HISS predicts that Bi_Sr in BaSr₂Sc₂O₆ [I4/mmm] (1 out of 6) (remark: doubtful) has a calculated widest band gap in the vicinity of the Fermi level of 3.072 eV, a total magnetization of the cell of 0.500 μB and a max. atomic spin moment ms of 0.085 μB. r2SCAN+rVV10 gives Ca₅MnP₄ [Cm] (remark: not the ground state) a calculated widest band gap in the vicinity of the Fermi level of 0.819 eV and a calculated energy gap between occupied and unoccupied states of 0.819 eV.